At the PBE level, ZnOsAs2 (space group R3m) shows a density of states within about 0.2 eV of the Fermi level of 0.778 states/eV per atom and a mean Fermi velocity of 3.477 10⁵ m/s.
According to PBE, Cu (space group Fm-3m) has a density of states within about 0.2 eV of the Fermi level of 0.304 states/eV per atom, a mean Fermi velocity of 10.91 10⁵ m/s, a shear modulus (Hill average) of 50.55 GPa, a Young's modulus (Hill average) of 135.3 GPa, an elastic constant C11 of 174.4 GPa and an elastic constant C12 of 122.0 GPa. When Cu (Fm-3m) is measured, the shear modulus is 46 GPa (99.90% pure), the Young's modulus is 120 GPa (hard drawn), the C11 is 170.2 GPa (single crystal) and the C12 is 122 GPa (fcc).
According to PBE, MnP-type RhGe (+2.4% shear strain between [001] and [010]) has a density of states within about 0.2 eV of the Fermi level of 0.479 states/eV per atom, an energy relative to the unstrained cell of 2.003 meV/atom and a shear stress of 1.714 GPa.
According to rev-vdW-DF2, L12 FeNi3 has a density of states within about 0.2 eV of the Fermi level of 0.785 states/eV per atom, a mean Fermi velocity of 3.048 10⁵ m/s, a spin polarisation near the Fermi level of -61.13 % and a largest spin moment on one atom of 2.830 μB. Experimentally, it has an ordered moment of 2.97 μB (Cu3Au type, for Fe, ordered, neutron diffraction).
At the LDA level, B2 RuTa (space group Pm-3m) shows a density of states within about 0.2 eV of the Fermi level of 1.447 states/eV per atom.
At the r2SCAN level, TiZrHf2N4 (space group Cmmm) (+5.4% shear strain between [001] and [010]) shows a density of states within about 0.2 eV of the Fermi level of 0.345 states/eV per atom.
According to TPSS, KSn2 (space group Fd-3m) (remark: doubtful) has a density of states within about 0.2 eV of the Fermi level of 0.941 states/eV per atom.
At the PBE level, L10 NiFe (space group P4/mmm) shows a density of states within about 0.2 eV of the Fermi level of 0.636 states/eV per atom, a mean Fermi velocity of 4.658 10⁵ m/s, a spin polarisation near the Fermi level of -45.52 %, a largest spin moment on one atom of 2.630 μB, a Drude plasma energy (mean over directions) of 6.341 eV and a Drude plasma energy (in the basal plane) of 6.413 eV. When Fe0.5Ni0.5 (alloy, Fm-3m) is measured, the ordered moment is 2.54 μB (single crystal, for Fe, 300 K, disordered, neutron scattering).
According to PBEsol, Fe3Mn (space group Pm-3m) (+1% biaxial strain in the (001) plane) (remark: doubtful) has a density of states within about 0.2 eV of the Fermi level of 1.602 states/eV per atom, a mean Fermi velocity of 2.803 10⁵ m/s, an energy relative to the unstrained cell of 2.306 meV/atom and a mean in-plane stress, positive in tension of 3.829 GPa.
At the r2SCAN level, bcc Ta shows a density of states within about 0.2 eV of the Fermi level of 1.266 states/eV per atom and a mean Fermi velocity of 6.124 10⁵ m/s.
At the vdW-DF-cx level, rocksalt NbC (space group Fm-3m) shows a density of states within about 0.2 eV of the Fermi level of 0.366 states/eV per atom and a mean Fermi velocity of 8.081 10⁵ m/s.
At the PBE level, GaIn2As2Sb (space group P-3m1) (-2.4% biaxial strain in the (0001) plane) (remark: doubtful) shows a density of states within about 0.2 eV of the Fermi level of 0.454 states/eV per atom and an energy relative to the unstrained cell of 5.796 meV/atom.
According to PBE, NaAlSi (space group P4/nmm) has a density of states within about 0.2 eV of the Fermi level of 0.150 states/eV per atom.
At the WC level, Ti2Ni (space group Fm-3m) shows a density of states within about 0.2 eV of the Fermi level of 1.761 states/eV per atom.
According to PBE, PdCu5 (space group C2/m) (+1.6% biaxial strain in the (010) plane, other dimensions held) has a density of states within about 0.2 eV of the Fermi level of 0.321 states/eV per atom, an energy relative to the unstrained cell of 6.028 meV/atom and a mean in-plane stress, positive in tension of 4.733 GPa.
According to PBE, Pt6NbTa (space group P4/mmm) (on the lattice of TaNbCo6) has a density of states within about 0.2 eV of the Fermi level of 0.980 states/eV per atom.
At the PBEsol level, Ta2ZrC3 (space group Immm) shows a density of states within about 0.2 eV of the Fermi level of 0.288 states/eV per atom.
According to r2SCAN, SnP (space group I4mm) (-2% biaxial strain in the (001) plane) has a density of states within about 0.2 eV of the Fermi level of 0.226 states/eV per atom and a mean Fermi velocity of 14.44 10⁵ m/s.
According to PBEsol, W3Ta2 (space group Fmmm) (+1% uniaxial strain along [100]) has a density of states within about 0.2 eV of the Fermi level of 0.579 states/eV per atom, an energy relative to the unstrained cell of 1.571 meV/atom and a uniaxial stress, positive in tension of 2.682 GPa.
According to rev-vdW-DF2, WNbSe3Te (space group P3m1) has a density of states within about 0.2 eV of the Fermi level of 0.514 states/eV per atom.
At the PBEsol level, Mn2NH (space group R-3m) (on the lattice of Mn2NF) shows a density of states within about 0.2 eV of the Fermi level of 0.715 states/eV per atom, a mean Fermi velocity of 2.184 10⁵ m/s, a spin polarisation near the Fermi level of 6.67 % and a largest spin moment on one atom of 3.012 μB.
At the RPBE level, Co2PdPbO4 (space group P2/m) (remark: doubtful) shows a density of states within about 0.2 eV of the Fermi level of 0.277 states/eV per atom.
According to r2SCAN, hcp Ag (space group P63/mmc) (+3% biaxial strain in the (0001) plane) has a density of states within about 0.2 eV of the Fermi level of 0.272 states/eV per atom, a mean Fermi velocity of 13.91 10⁵ m/s and a mean in-plane stress, positive in tension of 4.638 GPa.
According to PBE+D3(BJ), TiWSe2Te2 (space group P-6m2) has a density of states within about 0.2 eV of the Fermi level of 0.494 states/eV per atom.
According to AM05+U, ScTi3O4 (space group Cmmm) has a density of states within about 0.2 eV of the Fermi level of 0.515 states/eV per atom.
According to optB88-vdW, W2Hf2N5 (space group C2/m) (+3% biaxial strain in the (001) plane) has a density of states within about 0.2 eV of the Fermi level of 0.228 states/eV per atom.
According to r2SCAN, ScCN (space group C2/m) (on the lattice of ThCN) has a density of states within about 0.2 eV of the Fermi level of 0.875 states/eV per atom.
According to PBE+rVV10L, FeB-type TiSi (space group Pnma) (+1% uniaxial strain along [010]) has a density of states within about 0.2 eV of the Fermi level of 0.301 states/eV per atom, an energy relative to the unstrained cell of 0.828 meV/atom and a uniaxial stress, positive in tension of 2.089 GPa.
According to r2SCAN+rVV10, MgHfSb2 (space group R-3m) has a density of states within about 0.2 eV of the Fermi level of 0.243 states/eV per atom and a mean Fermi velocity of 6.070 10⁵ m/s.
According to PBE+D3(BJ), TaFeP2I2 (space group P-6m2) (-0.8% biaxial strain in the (0001) plane) has a density of states within about 0.2 eV of the Fermi level of 0.574 states/eV per atom, a spin polarisation near the Fermi level of -28.76 %, a largest spin moment on one atom of 1.259 μB and a mean in-plane stress, positive in tension of -1.358 GPa.
According to PBEsol, CGeSi4 (space group Imm2) (-1.5% uniaxial strain along [100]) has a density of states within about 0.2 eV of the Fermi level of 0.094 states/eV per atom, an energy relative to the unstrained cell of 1.793 meV/atom and a uniaxial stress, positive in tension of -2.251 GPa.
At the PBE level, Ni2GeSi (space group P2_1/m) (+1% uniaxial strain along [010]) shows a density of states within about 0.2 eV of the Fermi level of 0.308 states/eV per atom, an energy relative to the unstrained cell of 0.455 meV/atom and a uniaxial stress, positive in tension of 0.967 GPa.